Simulation summary

Ac3YRb4O8 in R-3m by r2SCAN => distance to the next valence band 0.00 eV
Ga2AuPt2 in P4/mbm by r2SCAN => absorption of a small sphere in water (400 to 700 nm) 14 μm²/μm³, absorption of a small sphere in water (700 to 1350 nm) 5.3 μm²/μm³
Au4La3Ca in I4/mmm by r2SCAN => formation energy -0.85 eV/atom
Y13Lu3O24 in C2 by r2SCAN => elastic constant (C46) -0.4 GPa
TbCoC2 in Amm2 by r2SCAN => shear modulus 103 GPa, Young's modulus 261 GPa, Poisson ratio 0.26, density 8.37 g/cm³, hydrostatic bulk modulus 174 GPa, universal anisotropy index 0.40
Sr3TaO6 in C2/m by r2SCAN => density 5.79 g/cm³
Al2Ca3As4 in Pnnm by HSE06 => theoretical least direct gap 1.46 eV, theoretical band gap with spin-orbit coupling 1.39 eV
ericlaxmanite (Cu4O9As2) by r2SCAN => elastic constant (C11) 185 GPa, elastic constant (C12) 40.8 GPa, elastic constant (C13) 77.1 GPa, elastic constant (C22) 90.3 GPa, elastic constant (C23) 35.9 GPa, elastic constant (C33) 172 GPa
Au2ScYGe2 in P3m1 by r2SCAN => bulk modulus 107 GPa
CoNbB2 in Pnma by r2SCAN => unscreened plasma energy of free electrons 2.85 eV, least unscreened plasma energy over polarisations 2.15 eV, lowest plasmon 23.08 eV, sunlight absorbed by an opaque piece 43 %, daylight through a 10 nm film 22 %, width of hyperbolic range 0.00 eV
Y3ReO7 in C2221 by HSE06 => theoretical band gap 1.84 eV
ScZr2Ga9 in P4/mmm by r2SCAN => permittivity at 633 nm (ε1) -2.1, permittivity at 633 nm (ε2) 21
YCs4I7 in C2/m by r2SCAN+rVV10 => energy above hull 66 meV/atom, cohesive energy 3.18 eV/atom, density 4.06 g/cm³, formation energy with spin-orbit coupling -1.697 eV/atom
TiPuCaO6 in P-31c by r2SCAN => magnetic moment 0.22 μB/atom
TlAu2Cs2 in C2/c by r2SCAN => theoretical band gap 0.00 eV
CuLiNaF4 in Imma by r2SCAN => nearest neighbours (Cu–F) 1.88 Å, nearest neighbours (Li–F) 1.93 Å, nearest neighbours (Na–F) 2.16 Å
YAgGa6 in P4/mmm by r2SCAN => colour CIELAB (L*) 83, colour CIELAB (a*) 1, colour CIELAB (b*) -3, colour CIELAB (C*) 3
SbSeCl in Pnma by r2SCAN+rVV10 shifted to the HSE06 gap => refractive index at long wavelengths 2.89, electronic permittivity 8.36, refractive index at 589 nm 3.23, birefringence at long wavelengths 0.315, birefringence at 589 nm 0.440, onset of direct absorption at 1 per μm 2.31 eV
YCo2ZnGe2 in P-3m1 by r2SCAN => states at the Fermi level 0.51 per eV per atom
NH4Zn(NH3)PO4 in P21/c by r2SCAN+rVV10 shifted to the HSE06 gap => refractive index at long wavelengths 1.58, electronic permittivity 2.51, refractive index at 589 nm 1.59, birefringence at long wavelengths 0.010, birefringence at 589 nm 0.010, Abbe number 74
Ir2MgLaGe2 in P-3m1 by r2SCAN => unscreened plasma energy of free electrons 5.22 eV, least unscreened plasma energy over polarisations 2.82 eV, lowest plasmon 15.52 eV, sunlight absorbed by an opaque piece 42 %, daylight through a 10 nm film 29 %, width of hyperbolic range 0.20 eV
NpRbS2 in P63/mmc by r2SCAN+rVV10 => site moments (Np) 3.68 μB, site moments (S) -0.03 μB
Y2Ni4RhGa3 in P-4m2 by r2SCAN => bulk modulus 131 GPa
C4H8Li2N8O10 in P-1 by r2SCAN+rVV10 => formation energy -0.53 eV/atom